δ-TiH₂ was studied in DFT (PBEsol) (remark: doubtful: the cell is unstable against strain in DFT), where its elastic tensor component C11 equals 127.3 GPa, its elastic tensor component C12 equals 163.4 GPa and its elastic tensor component C44 equals -14.04 GPa.